nickel zirconium germanide (Ni₂Zr₃Ge₄) (C2/m), (010) surface, 4.0 Å film by r2SCAN => N(E) within ~0.2 eV of EF 0.247 states/eV per atom
Y2MnPt3Si4 (P-4m2) by mBEEF => N(E) within ~0.4 eV of EF 0.496 states/eV per atom